Computed values

Within r2SCAN meta-GGA, tetragonal VCr4Al in P4/mmm is found to have a V 3d PDOS at E_F (states/eV/V atom) of 1.11, a Cr 3d PDOS at E_F (states/eV/Cr atom) of 0.36 and an Al 3p PDOS at E_F (states/eV/Al atom) of 0.15.
FeRu6Ga5 in Cmmm was studied in r2SCAN meta-GGA, where its Fe 3d PDOS at E_F (states/eV/Fe atom) equals 0.42, its Ru 4d PDOS at E_F (states/eV/Ru atom) equals 1.36, its Ga 4s PDOS at E_F (states/eV/Ga atom) equals 0.012 and its Ga 4p PDOS at E_F (states/eV/Ga atom) equals 0.12.